First-principles data

With HSE06, we obtain for a (11-20) slab of IrScBaO6 in P312, #149 (d_slab = 5.3 Å) a calculated band gap of 2.14 eV.
With r²SCAN, we obtain for Sc4RhCo2Zn in R-3m a lattice parameter a of 4.540 Å and a lattice constant c of 22.37 Å.
With HSE06, we obtain for a (11-20) slab of Ca4N2BrI in R-3m, #166 (d_slab = 3.7 Å) an ionization potential (IP) of 3.73 eV.
With r²SCAN, we obtain for Mg substituting for In (next to 1 As and 3 Sb) in InAlAsSb in P3m1 (1 in 8) (remark: doubtful: the moment doesn't fit the electron count, so bands are partly filled on this k-mesh) a total spin moment m_s of the cell of 0.556 μ_B and a maximum local spin moment of 0.071 μ_B.
Calculations on a (100) film of BaAgCuSb2 (about 7 Å thick (on the ordered crystal's own axes)) with HSE06 yield a density of states within about 0.2 eV of the Fermi energy of 0.338 states/eV per atom.
Calculations on MoTa6 in R-3, #148 with r²SCAN yield a volume of 17.7 Å³/atom.
With HSE06, we obtain for TbBa2SbO6 in Fm-3m, #225 a maximum local spin moment of 5.882 μ_B.
With r²SCAN, we obtain for Al5Ag3 in P2/m, #10 a density of states within about 0.4 eV of the Fermi energy of 0.290 states/eV per atom.
Calculations on Pt substituting for W in W in Im-3m (1 in 32) with PBEsol (remark: doubtful) yield a ΔE_sub of 0.89 eV.
With HSEsol, we obtain for a (110) slab of MoW4Nb3 in P4mm, #99 (d_slab = 11.2 Å) (remark: doubtful: it includes the strain energy of another functional's geometry) a surface energy σ of 3.35 J m-2.
Calculations on a neutral missing N atom (Va_N) (next to 4 Hf, 1 Nb and 1 V) in VNbHf2N4 in Cm, #8 (32-atom host supercell, chemical potentials taken from the elemental phases) with OFR2 (remark: doubtful: it includes the strain energy of another functional's geometry) yield an energy of formation of 3.58 eV.
Calculations on substitutional Sc on the Hf site (Sc_Hf) (3-fold site) in Co2Hf5Sb in Fmmm, #69 (1 of 20 replaced) with r²SCAN yield a ΔE_sub of -0.15 eV.
With EAM (force field), we obtain for CoPdNi4 in Cmmm a G_Hill of 66.52 GPa, a VRH-averaged elastic modulus E of 176.4 GPa, a VRH Poisson's ratio of 0.326, an aggregate compressional wave velocity V_P of 5.214 km/s, a S-wave velocity of the polycrystalline material of 2.648 km/s and an elastic Debye temperature θ_D of 389.5 K.
With HSE06, we obtain for neutral Sr on the Ba site (Sr_Ba) in Ag6SrBa2 in P-31m, #162 (27-site supercell) a density of states within about 0.4 eV of the Fermi energy of 0.352 states/eV per atom.
With r²SCAN, we obtain for a (11-20) slab of ZnAg4Mg2Ba in R-3m, #166 (d_slab = 9.2 Å) an electron work function of 3.39 eV.
Calculations on Sn3Se2S4 in P-1, #2 with rev-vdW-DF2 yield a heat of formation of -0.45 eV per atom.